## monoclinic Ga2O3, carbon in an interstitial position (C_{i}), M_tot = 0 μ_B at q = +4, M_tot = 1 μ_B at q = +3
r2SCAN meta-GGA results
remark: one charge is never the lowest (negative U)
generalised configuration coordinate offset ΔQ between the +4 and +3 charge states: 2.87 amu^½ Å
largest atom displacement on changing charge state, +4/+3: 0.24 Å